DFT results

According to r2SCAN, In2Ga3Sb5 in R3m has a V/N of 31.4 Å^3/atom. According to LDA, PdAgAl2 in P4/mmm has a density of states N(E) averaged over approximately E_F ± 0.2 eV of 0.221 states/eV per atom and a ⟨v_F⟩ of 11.38 10⁵ m/s.